{"formula": "single Y atom adsorbed on Rh(111)", "xc": "DFT-PBEsol", "remark": "the same calculation in r2SCAN+rVV10 missed its lab check on metal adatoms", "adsorption energy relative to the free atom (negative = bound) [eV]": -6.859}
{"formula": "adsorbed Ga monomer on clean TaN(100) (cubic, distorted)", "xc": "rev-vdW-DF2", "remark": "the same calculation in r2SCAN+rVV10 missed its lab check on metal adatoms; a soft, vacancy-free slab, unlike the real crystal", "adsorption energy relative to the free atom (negative = bound) [eV]": -2.555}
{"formula": "single W adatom on the Cu(111) surface whose outermost layer is one-quarter Ge", "xc": "r2SCAN+rVV10", "remark": "this method missed its lab check on metal adatoms; the adatom is metastable, as it's lower once it enters or rearranges the surface; functionals disagree on its spin; the added element's arrangement is assumed", "adsorption energy relative to the free atom (negative = bound) [eV]": -2.903}
{"formula": "single Si adatom on Si(100)-(2×1), with one Cl on each dimer atom", "xc": "rev-vdW-DF2", "remark": "not checked against measurements; the adatom is metastable, as it's lower once it enters or rearranges the surface", "adsorption energy relative to the free atom (negative = bound) [eV]": -2.144}
{"formula": "single P atom adsorbed on Ag(100)", "xc": "r2SCAN+rVV10", "remark": "not checked against measurements", "adsorption energy relative to the free atom (negative = bound) [eV]": -3.615}
{"formula": "single Cr adatom on bare CoSi2(111), ending in a Si-Co-Si trilayer", "xc": "r2SCAN+rVV10", "remark": "this method missed its lab check on metal adatoms; functionals disagree on its spin", "adsorption energy relative to the free atom (negative = bound) [eV]": -4.149}
{"formula": "a single In adatom on bare GaN(10-10)", "xc": "rev-vdW-DF2", "remark": "the same calculation in r2SCAN+rVV10 missed its lab check on metal adatoms", "adsorption energy relative to the free atom (negative = bound) [eV]": -2.147}
{"formula": "a single Co adatom on Ru(0001) with a quarter monolayer of N", "xc": "DFT-PBEsol", "remark": "the same calculation in r2SCAN+rVV10 missed its lab check on metal adatoms; the added element's arrangement is assumed", "adsorption energy relative to the free atom (negative = bound) [eV]": -4.496}
{"formula": "isolated N adatom on the bare Si–O–Si-reconstructed α-quartz SiO2(0001) slab", "xc": "r2SCAN+rVV10", "remark": "not checked against measurements; the adatom is metastable, as it's lower once it enters or rearranges the surface", "adsorption energy relative to the free atom (negative = bound) [eV]": -0.074}
{"formula": "single Au adatom on clean InAs(110)", "xc": "HSE06+D3(BJ)//r2SCAN+rVV10", "remark": "the same calculation in r2SCAN+rVV10 missed its lab check on metal adatoms; the adatom is metastable, as it's lower once it enters or rearranges the surface; the program warned about an electronic state", "adsorption energy relative to the free atom (negative = bound) [eV]": -2.265}
{"formula": "single W adatom on the Ta(110) surface whose outermost layer is one-quarter Sb", "xc": "r2SCAN+rVV10", "remark": "this method missed its lab check on metal adatoms; the adatom is metastable, as it's lower once it enters or rearranges the surface; the adatom is partly embedded, or the surface buckles under it; the added element's arrangement is assumed", "adsorption energy relative to the free atom (negative = bound) [eV]": -5.773}
{"formula": "a single Hf adatom on monolayer 1T-ZrS2", "xc": "r2SCAN+rVV10", "remark": "this method missed its lab check on metal adatoms", "adsorption energy relative to the free atom (negative = bound) [eV]": -5.551}
{"formula": "Fe/1T-SnS2 monolayer (single adatom)", "xc": "r2SCAN+rVV10", "remark": "this method missed its lab check on metal adatoms", "adsorption energy relative to the free atom (negative = bound) [eV]": -3.698}
{"formula": "single Co adatom on the Al(111) surface whose outermost layer is one-quarter Bi", "xc": "RPBE", "remark": "the same calculation in r2SCAN+rVV10 missed its lab check on metal adatoms; the adatom is metastable, as it's lower once it enters or rearranges the surface; the adatom is partly embedded, or the surface buckles under it; the added element's arrangement is assumed", "adsorption energy relative to the free atom (negative = bound) [eV]": -3.949}
{"formula": "single Os_ad on clean Al2O3(0001) (α phase)", "xc": "DFT-PBEsol", "remark": "the same calculation in r2SCAN+rVV10 missed its lab check on metal adatoms", "adsorption energy relative to the free atom (negative = bound) [eV]": -2.196}
{"formula": "a single W adatom on one layer of pseudomorphic Pt on Ir(111)", "xc": "DFT-PBEsol", "remark": "the same calculation in r2SCAN+rVV10 missed its lab check on metal adatoms; the added element's arrangement is assumed", "adsorption energy relative to the free atom (negative = bound) [eV]": -5.642}
{"formula": "isolated Au atom on a WSe2 monolayer under 1.5% in-plane biaxial tensile strain", "xc": "DFT-PBEsol", "remark": "the same calculation in r2SCAN+rVV10 missed its lab check on metal adatoms", "adsorption energy relative to the free atom (negative = bound) [eV]": -1.025}
{"formula": "single Na atom adsorbed on Au(100)", "xc": "r2SCAN+rVV10", "remark": "this method missed its lab check on metal adatoms", "adsorption energy relative to the free atom (negative = bound) [eV]": -2.609}
{"formula": "a single W adatom on Mo(110) with Zr in a quarter of its top layer", "xc": "RPBE", "remark": "the same calculation in r2SCAN+rVV10 missed its lab check on metal adatoms; the added element's arrangement is assumed", "adsorption energy relative to the free atom (negative = bound) [eV]": -6.190}
{"formula": "Hf_1 on monolayer MoTe2", "xc": "r2SCAN+rVV10", "remark": "this method missed its lab check on metal adatoms; the adatom is metastable, as it's lower once it enters or rearranges the surface", "adsorption energy relative to the free atom (negative = bound) [eV]": -2.144}